Calculations on an Ag interstitial defect in monoclinic hafnium(IV) oxide (charge +2, spin 1/2, about Ci symmetry, nucleus: Hf with 7 O at 2.04 to 2.22 Å, 2.99 Å from the atom with the most spin, mean of 2 alike) with HSE06 (remark: hardly checked against measurements for such a metal; the isotropic part lacks core polarization) yield a principal ¹⁷⁷Hf hyperfine value (smallest in size) of -5.51 MHz, a principal ¹⁷⁷Hf hyperfine value (middle in size) of -5.81 MHz and a principal ¹⁷⁷Hf hyperfine value (largest in size) of -6.47 MHz.